Simulation summary

RPBE//rev-vdW-DF2 run on reaction Cu(P(CH3)3)(acac)* → Cu(CH3C(O)CHC(CH2)O)(P(CH3)3)* + H* on Al-terminated θ-CuAl2(001) precovered with 21.9 Cu per nm², 1.83 nm² cell, acac: acetylacetonate (remark: the surface itself rearranges; a bond is so stretched that an adsorbate may be little more than its pieces; the layer rearranges into a lower form than its reference; an adsorbed state may be short-lived; it may split as it lands; counts from the reactant's rearranged layer; the top may be too high, as its layer is in a higher form than the reactant's; the layer is metastable) finished: intrinsic activation energy of the surface step, from the adsorbed reactant = 1.36 eV
r2SCAN+rVV10//rev-vdW-DF2 run on reaction Ir(Cp)* → Ir* + (Cp)* on Ir(100) (remark: the same calculation in rev-vdW-DF2 missed its lab check; DFT didn't follow the whole path) finished: intrinsic activation energy of the surface step, from the adsorbed reactant = 1.49 eV
RPBE//rev-vdW-DF2 run on Ru(acac)3* → Ru(CH3C(O)CHC(CH2)O)(acac)2* + H* step on ruthenium (0001) bearing 5.0 adsorbed CH3 per nm², 1.59 nm² cell, acac: acetylacetonate (remark: the reactant is unbound in this method, so this means little) finished: intrinsic activation energy of the surface step, from the adsorbed reactant = 0.31 eV
RPBE//rev-vdW-DF2 run on reaction Co(EtCp)2* → Co(cyclo[C(CHCH3)CHCHCHCH])(EtCp)* + H* on Si-terminated CoSi2(111) precovered with 2.7 N(CH3)2 per nm², surface cell area 1.49 nm² (remark: the reactant is unbound in this method, so this means little) finished: intrinsic activation energy of the surface step, from the adsorbed reactant = 1.19 eV
RPBE//rev-vdW-DF2 run on elementary step Al(CH3)2I* → Al(CH3)I* + CH3* over Al/Cu-terminated η2-CuAl(001) with lattice axes ordered b < c < a finished: intrinsic activation energy of the surface step, from the adsorbed reactant = 0.15 eV, apparent activation energy relative to the gas-phase reactant = -0.62 eV
rev-vdW-DF2 run on the reaction AlH2Cl* → AlHCl* + H* on Al-terminated Ni2Al3(10-11) (remark: this method missed its lab check) finished: intrinsic activation energy of the surface step, from the adsorbed reactant = 0.46 eV, apparent activation energy relative to the gas-phase reactant = -1.86 eV
RPBE//rev-vdW-DF2 run on Ru(C2H5)F4(a) → Ru(C2H4)F4(a) + H(a) on RuAl(110)-Al/Ru finished: intrinsic activation energy of the surface step, from the adsorbed reactant = 1.33 eV
optB88-vdW//rev-vdW-DF2 run on C2H5 abstraction from adsorbed Al(C2H5)2(Cp), giving Al(C2H5)(Cp)* + C2H5*, on Al/Sc-terminated Al3Sc(111) (remark: the same calculation in rev-vdW-DF2 missed its lab check; an adsorbate's ring lies on the surface, and has nearly left its metal) finished: intrinsic activation energy of the surface step, from the adsorbed reactant = 0.35 eV
rev-vdW-DF2 run on the reaction Ni(PF3)4* → Ni(PF3)3* + PF3* on Ni/Si-terminated NiSi(111) precovered with 2.6 H per nm², 1.54 nm² cell (remark: this method missed its lab check on clean surfaces' barriers) finished: intrinsic activation energy of the surface step, from the adsorbed reactant = 1.22 eV, apparent activation energy relative to the gas-phase reactant = 0.70 eV
rev-vdW-DF2 run on reaction Ni(iPr-amd)* → Ni(CH3CH(CH3)NC(CH3)NC(CH3)CH3)* + H* on Al-terminated NiAl(100), iPr-amd: N,N'-diisopropylacetamidinate (remark: this method missed its lab check; the barrier may be too low, as DFT didn't follow the whole path) finished: intrinsic activation energy of the surface step, from the adsorbed reactant = 0.65 eV
optB88-vdW//rev-vdW-DF2 run on dissociation of adsorbed H2 into 2 adsorbed H on Al-terminated Al3Ti(110) precovered with Al at 17.1 atoms/nm², surface cell area 1.4 nm² (remark: the same calculation in rev-vdW-DF2 missed its lab check on clean surfaces' barriers; DFT didn't follow the whole path) finished: intrinsic activation energy of the surface step, from the adsorbed reactant = 1.01 eV, reverse barrier height, E_b,rev, from products at infinite separation on the surface = 0.85 eV, apparent activation energy relative to the gas-phase reactant = 0.95 eV
r2SCAN+rVV10//rev-vdW-DF2 run on RhCl3* → RhCl2* + Cl* on Si-terminated RhSi(011) (MnP type, b < a < c) with 8.2 I nm⁻² preadsorbed, surface cell area 1.58 nm² (remark: the same calculation in rev-vdW-DF2 missed its lab check on clean surfaces' barriers; the layer rearranges into a higher form than its reference, and a lower one may exist; the saddle has no imaginary mode on a rigid slab) finished: intrinsic activation energy of the surface step, from the adsorbed reactant = 0.70 eV